Simulation summary

Q: What does HSE06 ΔSCF on r2SCAN+rVV10 geometries give for a surface Zr atom (bonded to 6 O and H; 1.1 Å below the adsorbate-free surface's top heavy atom) beside intact adsorbed SiH3(NiPr2) on bare, unpassivated (-111) surface of the monoclinic polymorph of ZrO2 (coverage 0.75 per nm²) (remark: its lab check passed, but had no case like this; its calibration, in a metal, may not carry over; less sure for a transition metal in a compound)?
A: The EB(Zr 3d5/2) (adsorbate-free surface E_vac = 0, calibrated to one experimental line) is 186.79 eV.